First-principles data

Within revPBE, K₅AuP₂ [P6₃/mmc, No. 194] is found to have a ΔEf of -0.4 eV per atom.